Calculated properties

diamond cubic Si (space group Fd-3m), interstitial Cd, net spin 1 μB at charge +1 and 0 μB at charge 0, in a metastable form at charge +1 / DD-r2SCAN + one-dimensional multiphonon theory with HSE06 coupling (remark: one charge is never the lowest (negative U); one vibration describes it poorly; such values missed their lab check badly, and real capture can be far faster) / direct multiphonon capture cross-section at 300 K (hole capture at charge 0): 2.3e-17 cm²
wurtzite GaN (space group P63mc), interstitial W, net spin 1 μB at charge +3 and 2 μB at charge +2, in a metastable form at charge +2 / DD-r2SCAN + one-dimensional multiphonon theory with HSE06 coupling (remark: from an extrapolated curve; near or past the s-wave limit, so it only shows fast capture; depends on where the coupling is taken; such values missed their lab check badly, and real capture can be far faster) / direct multiphonon capture cross-section at 300 K (electron capture at charge +3): 8.8e-16 cm²
monoclinic Ga2O3, V_Ga defect, Ga site, CN = 4 (O), d_avg = 1.84 Å, M = 2 μB (q = -1), 1 μB (q = -2), metastable at q = -1 / DD-r2SCAN + one-dimensional multiphonon theory with HSE06 coupling (remark: one charge is never the lowest (negative U); from an extrapolated curve; such values missed their lab check badly, and real capture can be far faster) / direct multiphonon capture cross-section at 300 K (electron capture at charge -1): 1.6e-22 cm²
4H-SiC, O_C defect, k-type C site, M = 1 μB (q = +1), M = 0 μB (q = 0), metastable structure at q = +1 / r2SCAN + one-dimensional multiphonon theory with HSE06 coupling (remark: from an extrapolated curve; such values missed their lab check badly, and real capture can be far faster) / direct multiphonon capture cross-section at 300 K (hole capture at charge 0): 6.4e-16 cm²
α-Al2O3 (space group R-3c, rhombohedral), C_i defect, N↑ − N↓ equivalent to 1 μB at q = +3 and 0 μB at q = +2 / DD-r2SCAN + one-dimensional multiphonon theory with HSE06 coupling (remark: the same atoms are lower as another defect; the repulsion is overstated; such values missed their lab check badly, and real capture can be far faster) / direct multiphonon capture cross-section at 300 K (hole capture at charge +2): 5e-21 cm²
InGaZnO4 (space group P2/m), Rh on Ga's site, with its cations ordered, net spin 0 μB at charge +2 and 1 μB at charge +1 / r2SCAN + one-dimensional multiphonon theory with HSE06 coupling (remark: a lower electronic state was found; one charge would lose its carrier to a band; from an extrapolated curve; other routes probably dominate; depends on where the coupling is taken; such values missed their lab check badly, and real capture can be far faster) / direct multiphonon capture cross-section at 300 K (electron capture at charge +2): 3.8e-18 cm²
beta-Si3N4, nearest-neighbor Si_N–V_N pair, N sites with 3 Si ligands, mean bond length 1.73 Å, and 3 Si ligands, mean bond length 1.74 Å, net spin moment 0 μB when the charge is +2 and 1 μB when it is +1, metastable geometry at charge +2 / HSE06 + one-dimensional multiphonon theory (remark: depends on where the coupling is taken; such values missed their lab check badly, and real capture can be far faster) / direct multiphonon capture cross-section at 300 K (hole capture at charge +1): 3.7e-19 cm² / direct multiphonon capture cross-section at 150 K (hole capture at charge +1): 2.3e-20 cm² / direct multiphonon capture cross-section at 450 K (hole capture at charge +1): 1.4e-18 cm² / direct multiphonon capture coefficient at 300 K (hole capture at charge +1): 4.2e-12 cm³/s / activation energy of the capture cross-section near 300 K (hole capture at charge +1): 0.09 eV
m-HfO2, Mn_Hf defect, N↑ − N↓ equivalent to 5 μB at q = +2 and 4 μB at q = +1 / HISS + one-dimensional multiphonon theory with HSE06 coupling (remark: the spin is unsure; the host also self-traps holes; such values missed their lab check badly, and real capture can be far faster) / direct multiphonon capture cross-section at 300 K (hole capture at charge +1): 1.9e-17 cm²